DFT results

[EAM (force field)] CuAg (space group Pmmn): volume per atom = 14.9 Å^3/atom
[optB88-vdW] MoRu5 (space group P-62m): volume per atom = 14.3 Å^3/atom
[PET-OMat-S (machine-learned potential)] B2 RhAl, uniaxially strained by -1% along [110]: minimum optical phonon frequency ω_min at the Γ point (imaginary modes negative) = 266.3 cm-1
[PBEsol] C1 Si2 Ta2 Y1 (space group P4/mmm, no. 123): minimum optical phonon frequency ω_min at the Γ point (imaginary modes negative) = 106.1 cm-1
[MS-B86bl] As1 O6 P1 Sc2 (space group R3m, no. 160): E_f = -2.40 eV atom⁻¹
[PET-OMAD-S (machine-learned potential)] Ge1 Hf1 O8 Pb2 (space group Cmmm, no. 65): Voigt–Reuss–Hill shear modulus = 40.61 GPa, isotropic Young's modulus in the Voigt–Reuss–Hill (VRH) scheme = 112.8 GPa, ν_VRH = 0.388, polycrystalline longitudinal sound velocity = 5.029 km s⁻¹, polycrystalline transverse sound velocity = 2.149 km s⁻¹, Debye temperature from elastic wave velocities = 311.7 K
[MS-PBEl] Ag2 Na1 Rb1 Se2 (space group P-3m1, no. 164): volume per atom = 27.0 Å^3/atom
[HSE12s] Au4 Ge1 Pd4 (space group I4/mmm, no. 139): near-Fermi-level density of states (DOS, window half-width ≈ 0.2 eV) = 0.283 states/eV per atom, Voigt–Reuss–Hill shear modulus = 23.03 GPa, isotropic Young's modulus in the Voigt–Reuss–Hill (VRH) scheme = 64.81 GPa, elastic modulus C11 = 246.0 GPa, elastic modulus C12 = 76.35 GPa, elastic modulus C13 = 82.19 GPa
[GFN1-xTB (tight binding)] Ge2 Si3 Sn3 (space group Cm, no. 8): polycrystalline longitudinal sound velocity = 4.436 km s⁻¹, polycrystalline transverse sound velocity = 2.105 km s⁻¹, Debye temperature from elastic wave velocities = 236.9 K
[r2SCAN] Ag1 Pt1 Sb1 (space group F-43m, no. 216): electronic mean free path at T = 300 K = 3.568 nm
[PBEsol] La1 Mg1 Ni2 Si2 (space group P-3m1, no. 164): electrical resistivity at 300 K = 40.2 uOhm cm
[MACE-MPA-0 (machine-learned potential)] Y2GaAl (space group Fm-3m): polycrystalline longitudinal sound velocity = 4.717 km s⁻¹, polycrystalline transverse sound velocity = 2.584 km s⁻¹, Debye temperature from elastic wave velocities = 299.2 K
[HSE06] Ge1 Pb4 Se3 Te2 (space group R3m, no. 160) (remark: doubtful: the cells may differ in a second way, such as a distortion that only some of them made, so their differences needn't come from the stated change): theoretical smallest direct gap = 0.605 eV
[OFR2] CaPd2Zn2 (space group I4/mmm): near-Fermi-level density of states (DOS, window half-width ≈ 0.2 eV) = 0.352 states/eV per atom
[HSE06] Ag1 Ba2 Bi2 Cu1 (space group P-6m2, no. 187): elastic modulus C33 = 50.66 GPa, elastic modulus C44 = 23.33 GPa, ν_VRH = 0.223, polycrystalline longitudinal sound velocity = 3.133 km s⁻¹, polycrystalline transverse sound velocity = 1.871 km s⁻¹, Debye temperature from elastic wave velocities = 193.2 K
[PBEsol] 15R-ZnS (space group R3m, no. 160), -4.5% uniaxial deformation along [1-100], cell otherwise fixed: minimum optical phonon frequency ω_min at the Γ point (imaginary modes negative) = 45.00 cm-1, average electronic part of the relative permittivity = 6.074, long-wavelength index of refraction (isotropic average) = 2.464 [expt.: unstrained ZnS (phase not stated): electronic permittivity 5.14 (298 K), refractive index 2.37 (mean index)]